Simulation summary

| Compound | System | Theory | Remark | E_t − E_v (0/-1), In0.5Ga0.5As [eV] |
|---|---|---|---|---|
| an In vacancy near the interface of Al2O3 on As-terminated In0.5Ga0.5As(001) | 2.3 Å into the In0.5Ga0.5As from interface 2, the lower As-terminated (001) face of In0.5Ga0.5As against Al2O3, at a site bonded to 4 As | TASK | one site in one model; one charge is only metastable; the defect moves or rebonds away from this site; the same calculation in HSE06 missed its lab check | 0.86 |